compound, symmetry, case, method, remark, specific surface energy [J/m2]
Ta16S33, No. 160, (0001) face, r2SCAN+rVV10, -, 0.14
Mg2Sn7Te10, No. 164, (0001) face, r2SCAN, -, 0.11
Mg2VB5, No. 63, (111) face, r2SCAN, -, 2.02
Ti13W4N19, No. 164, (0001) face, r2SCAN, -, 0.05
Mg2Zn3O5, No. 33, (010) face, r2SCAN, -, 1.27
SrNd3Os4Si12, No. 44, (100) face, r2SCAN, -, 1.48
LaCo3Pt2, P6/mmm, (10-11) surface, r2SCAN, -, 1.65
CsGaSe2, No. 12, (001) face, r2SCAN+rVV10, perhaps lowered by a distortion, 0.16